First-principles data

PBEsol gives La2Lu3Pd2Ag2 (No. 139) a magnetization M of 0.00 Bohr magnetons per atom.